Calculated properties

## HfS<sub>2</sub>(0001) grown on V<sub>2</sub>O<sub>5</sub>(001)
r2SCAN+rVV10 with HSE06 band edges results
valence-band edge of HfS<sub>2</sub> above that of V<sub>2</sub>O<sub>5</sub>: 2.26 eV
conduction-band edge of HfS<sub>2</sub> above that of V<sub>2</sub>O<sub>5</sub>: 1.27 eV

## R-3 MgTiO3(10-14) on Cmc21 K2S3(100)
r2SCAN+rVV10 results
interfacial work of separation: 0.677 J/m2
minimum distance across the interface d<sub>min</sub>: 2.52 angstrom
interfacial dipole shift: 0.301 eV

## BaO(100) on top of WS<sub>2</sub>(0001)
r2SCAN+rVV10 results
interfacial work of separation: 0.452 J/m2
minimum distance across the interface d<sub>min</sub>: 3.47 angstrom
interfacial dipole shift: -1.31 eV

## LaLuO<sub>3</sub>(100) on top of ZrOS(110)
r2SCAN+rVV10 results
interfacial work of separation: 1.98 J/m2
minimum distance across the interface d<sub>min</sub>: 2.01 angstrom
interfacial dipole shift: -1.51 eV

## TeO<sub>2</sub>/HfS<sub>2</sub> van der Waals heterostructure
r2SCAN+rVV10 with HSE06 band edges results
conduction-band edge of TeO<sub>2</sub> above that of HfS<sub>2</sub>: 1.91 eV

## Ir(001)/LaAlO<sub>3</sub>(11−20) interface
r2SCAN+rVV10 with HSE06 band edges results
barrier height Φ<sub>Bn</sub>: 2.01 eV

## I41/amd LuVO4(100) on Fm-3m HfO2(111)
r2SCAN+rVV10 with HSE06 band edges results
valence-band edge of LuVO<sub>4</sub> above that of HfO<sub>2</sub>: -0.394 eV
conduction-band edge of LuVO<sub>4</sub> above that of HfO<sub>2</sub>: -1.40 eV

## Hf<sub>5</sub>Ge<sub>3</sub>(10-10) on top of rhombohedral LaAlO<sub>3</sub>(10-14)
r2SCAN+rVV10 results
minimum distance across the interface d<sub>min</sub>: 2.01 angstrom
interfacial dipole shift: 0.748 eV

## Ta(110) on top of CaB<sub>2</sub>O<sub>4</sub>(101)
r2SCAN+rVV10 results
minimum distance across the interface d<sub>min</sub>: 2.01 angstrom
interfacial dipole shift: 1.72 eV

## NaCl(100) grown on Pb<sub>2</sub>OClF(010)
r2SCAN+rVV10 with HSE06 band edges results
valence-band edge of NaCl above that of Pb<sub>2</sub>OClF: -0.708 eV
conduction-band edge of NaCl above that of Pb<sub>2</sub>OClF: 2.64 eV

## Nb<sub>3</sub>Pt(100) on top of LiCl(100)
r2SCAN+rVV10 results
remark: this method failed a lab check: work of separation
interfacial work of separation: 0.763 J/m2

## R-3 MgTiO3(01-12) on Pnma GdScO3(110)
r2SCAN+rVV10 with HSE06 band edges results
remark: 4f levels left out
valence-band edge of MgTiO<sub>3</sub> above that of GdScO<sub>3</sub>: -0.704 eV
conduction-band edge of MgTiO<sub>3</sub> above that of GdScO<sub>3</sub>: -1.72 eV

## In0.3125Ga0.6875As0.75Sb0.25/Al0.75Ga0.25As0.5625Sb0.4375 on InP(001)
HSE06 + spin-orbit coupling results
conduction-band edge of Al<sub>0.75</sub>Ga<sub>0.25</sub>As<sub>0.5625</sub>Sb<sub>0.4375</sub> above that of In<sub>0.3125</sub>Ga<sub>0.6875</sub>As<sub>0.75</sub>Sb<sub>0.25</sub>: 0.783 eV
valence-band edge of In<sub>0.3125</sub>Ga<sub>0.6875</sub>As<sub>0.75</sub>Sb<sub>0.25</sub> above that of Al<sub>0.75</sub>Ga<sub>0.25</sub>As<sub>0.5625</sub>Sb<sub>0.4375</sub>: 0.266 eV
theoretical band gap of Al<sub>0.75</sub>Ga<sub>0.25</sub>As<sub>0.5625</sub>Sb<sub>0.4375</sub>: 1.54 eV

## Pm-3m NdCd(100) on Fm-3m NaCl(100)
r2SCAN+rVV10 results
remark: this method failed a lab check: work of separation
interfacial work of separation: 0.795 J/m2

## Ta on Ge(110)
r2SCAN results
interfacial energy: 0.945 J/m2

## TiN(100)/CdSnP<sub>2</sub>(100) interface
r2SCAN+rVV10 with HSE06 band edges results
remark: this method failed a lab check: a barrier's change between two metals on one substrate
barrier height Φ<sub>Bn</sub>: 0.375 eV
barrier height Φ<sub>Bp</sub>: 0.824 eV

## MgSe(100) grown on NaCl(100)
r2SCAN+rVV10 with HSE06 band edges results
valence-band edge of MgSe above that of NaCl: 3.58 eV
conduction-band edge of MgSe above that of NaCl: -0.565 eV

## Co<sub>2</sub>MnSn(100) on top of CaSe(100)
r2SCAN+rVV10 results
minimum distance across the interface d<sub>min</sub>: 2.63 angstrom
interfacial dipole shift: 1.42 eV

## LaB<sub>6</sub>(111)/CaF<sub>2</sub>(111) interface
r2SCAN+rVV10 with HSE06 band edges results
remark: this method failed a lab check: a barrier's change between two metals on one substrate
barrier height Φ<sub>Bn</sub>: 2.76 eV
barrier height Φ<sub>Bp</sub>: 6.73 eV

## Fm-3m KF(100) on Pnma K2SO4(001)
r2SCAN+rVV10 with HSE06 band edges results
valence-band edge of KF above that of K<sub>2</sub>SO<sub>4</sub>: -1.21 eV
conduction-band edge of KF above that of K<sub>2</sub>SO<sub>4</sub>: -0.392 eV

## Y<sub>3</sub>Ni<sub>2</sub>RuAl<sub>3</sub> (space group P-62m)
r2SCAN results
mass per unit volume: 5.63 g/cm^3
decomposition energy ΔE<sub>d</sub> (compound minus competing phases): 49 meV per atom
cohesive energy (E<sub>coh</sub>): 4.86 eV/atom
electronic density of states at the Fermi level N(E<sub>F</sub>): 0.74 per eV per atom

## Au(111) on top of BeSe(110)
r2SCAN+rVV10 results
remark: this method failed a lab check: work of separation
interfacial work of separation: 0.780 J/m2

## Pd(100) on top of Ti<sub>2</sub>C(100)
r2SCAN+rVV10 results
interfacial work of separation: 4.20 J/m2
minimum distance across the interface d<sub>min</sub>: 2.12 angstrom
ΔΦ (Pd relative to Ti<sub>2</sub>C): 1.34 eV

## As<sub>2</sub>O<sub>5</sub>(100) grown on Mg<sub>3</sub>NF<sub>3</sub>(100)
r2SCAN+rVV10 with HSE06 band edges results
valence-band edge of As<sub>2</sub>O<sub>5</sub> above that of Mg<sub>3</sub>NF<sub>3</sub>: -2.63 eV
conduction-band edge of As<sub>2</sub>O<sub>5</sub> above that of Mg<sub>3</sub>NF<sub>3</sub>: -4.32 eV